Simulation summary

PBEsol on HSE06 geometries gives a Si–Ge defect pair (Si_i–Ge_Si) in Si (q = -1, S = 1/2, approximate Cs symmetry) (remark: probably depends on the cell's size; sensitive to the k-mesh) a net spin on all the Ge atoms of 0.09 electrons and a net spin on all the Si atoms of 0.91 electrons.